Simulation summary

pristine TiN(100), reaction [C6H6N]* + Mo(MeCp)(CO)2(NO) → [C6H6N]Mo(MeCp)(CO)(NO)* + CO (Mo(MeCp)(CO)2(NO) = dicarbonyl(methylcyclopentadienyl)(nitrosyl)molybdenum) at a full inhibitor layer of aniline (bound by aniline → C6H6N* + ½ H2; 4.5 per nm²), 1.78 nm² supercell, gas pressure 10 Pa
functional: transition-state theory on r2SCAN+rVV10
remark: not checked against measurements; from a constrained structure, not a true saddle; its electronic state is in doubt; the final products' energy is unknown; with estimated vibrations
lg(r_net / s⁻¹) per site, competing pathways excluded, T = 150 °C: -47.1
lg(r_net / s⁻¹) per site, competing pathways excluded, T = 250 °C: -38.8
lg(r_net / s⁻¹) per site, competing pathways excluded, T = 350 °C: -33.1

amorphous HfO2 with 6.7 OH per nm², reaction [C8H17O3P]H* + Hf(NMe2)4 → [C8H17O3P]Hf(NMe2)3* + HNMe2 (Hf(NMe2)4 = tetrakis(dimethylamido)hafnium) at a full inhibitor layer of octylphosphonic acid (bound by OctPO3H2 + OH* → PC8H17O3* + H* + H2O; 5.0 per nm²), less one molecule per cell,, 1.19 nm² cell, gas at 10 Pa
functional: transition-state theory on HSE06-D3(BJ)//r2SCAN+rVV10
remark: not checked against measurements; from a constrained structure, not a true saddle; one patch of a glass that a learned potential made; the final products' energy is unknown; the reference layer relaxed to a lower form; with estimated vibrations
lg(r_net / s⁻¹) per site, competing pathways excluded, T = 150 °C: -57.8
lg(r_net / s⁻¹) per site, competing pathways excluded, T = 250 °C: -48.2
lg(r_net / s⁻¹) per site, competing pathways excluded, T = 350 °C: -41.7

clean (110) surface of tungsten, reaction Si(OH)(OtBu)3 → Si(OtBu)3* + OH* (Si(OH)(OtBu)3 = tris(tert-butoxy)(hydroxy)silane) at a full inhibitor layer of (dimethylamino)trimethylsilane (bound by SiMe3(NMe2) → SiC5H14N* + ½ H2; 2.0 per nm²), less one molecule per cell,, 1.48 nm² supercell, gas pressure 10 Pa
functional: transition-state theory on r2SCAN+rVV10
remark: not checked against measurements; the product can fall back, so it assumes a further step that takes 1 s; with estimated vibrations
lg(r_net / s⁻¹) per site, competing pathways excluded, T = 150 °C: -2.3
lg(r_net / s⁻¹) per site, competing pathways excluded, T = 250 °C: -3.8
lg(r_net / s⁻¹) per site, competing pathways excluded, T = 350 °C: -5.8

non-crystalline SiO2 with 4.1 surface OH groups per square nanometer, reaction Co(CO)3(NO) → Co(CO)2(NO)* + CO at a full inhibitor layer of (dimethylamino)trimethylsilane (bound by SiMe3(NMe2) + H* → SiC3H9* + C2H7N; 2.8 per nm²), 1.45 nm² supercell, gas pressure 10 Pa
functional: transition-state theory on rev-vdW-DF2//r2SCAN+rVV10
remark: not checked against measurements; one patch of a glass that a learned potential made; the slab has a lower form; with estimated vibrations
lg(r_net / s⁻¹) per site, competing pathways excluded, T = 150 °C: -15.1
lg(r_net / s⁻¹) per site, competing pathways excluded, T = 250 °C: -12.1
lg(r_net / s⁻¹) per site, competing pathways excluded, T = 350 °C: -10.0

bare Ru(0001), reaction HfCp(NMe2)3 → Hf(C5H5)(NMe2)2* + NMe2* (HfCp(NMe2)3 = (cyclopentadienyl)tris(dimethylamido)hafnium) at a full inhibitor layer of 1-octanethiol (bound by OctSH → C8H17S* + ½ H2; 5.7 per nm²), less one molecule per cell,, 1.57 nm² cell, gas at 10 Pa
functional: transition-state theory on r2SCAN+rVV10
remark: not checked against measurements; from a constrained structure, not a true saddle; the final products' energy is unknown; the inhibitors move aside, over an unknown barrier; the reference layer relaxed to a lower form; with estimated vibrations
lg(r_net / s⁻¹) per site, competing pathways excluded, T = 150 °C: -67.8
lg(r_net / s⁻¹) per site, competing pathways excluded, T = 250 °C: -56.2
lg(r_net / s⁻¹) per site, competing pathways excluded, T = 350 °C: -48.2

clean (111) surface of copper, reaction SiH3(NSi2H6) → SiH3* + NSi2H6* at a full inhibitor layer of butanethiol (bound by BuSH → C4H9S* + ½ H2; 6.1 per nm²), less one molecule per cell,, 1.48 nm² supercell, gas pressure 10 Pa
functional: transition-state theory on optB88-vdW//r2SCAN+rVV10
remark: not checked against measurements; from a constrained structure, not a true saddle; includes a rearrangement of the surface; other bonds change too; the inhibitors move aside, over an unknown barrier; the product can fall back, so it assumes a further step that takes 1 s; with estimated vibrations
lg(r_net / s⁻¹) per site, competing pathways excluded, T = 150 °C: -32.2
lg(r_net / s⁻¹) per site, competing pathways excluded, T = 250 °C: -29.0
lg(r_net / s⁻¹) per site, competing pathways excluded, T = 350 °C: -26.7